With PBEsol, we obtain for monoclinic ordered TiGe0.5Si0.5O4 (space group C2, No. 5) a hole conductivity effective mass (directional harmonic mean) of 2.051 mₑ, a shear modulus (VRH average) of 16.59 GPa, a VRH-averaged elastic modulus E of 38.53 GPa, a highest Γ-point phonon frequency of the simulation cell of 1075 1/cm, a Poisson's ratio (Hill) of 0.162 and a longitudinal wave velocity of the polycrystalline aggregate of 4.328 km s⁻¹.
Calculations on a 2D slab of tungsten telluride (WTe2) with PBE yield an electron affinity of 3.5 eV.